DFT results

HSE06 gives B2NP [I-42d] (uniaxial strain ∥ [100]: +1%) a theoretical electronic band gap of 3.2 eV.

HSE06 predicts that GaB2As3 [Imm2] has a theoretical electronic band gap of 1.2 eV.